DFT results

## one Rh atom on suspended single-layer 1H-WS₂ with a vacancy cluster of one W plus its six nearest-neighbour S atoms, as-landed position, N_sheet = 74 with PBC
HSE06+rVV10 on r2SCAN+rVV10 geometries results
highest occupied molecular orbital (HOMO) energy with respect to the vacuum on the atom's side of the sheet: -5.98 eV
LUMO energy relative to the vacuum level on the atom's side: -5.34 eV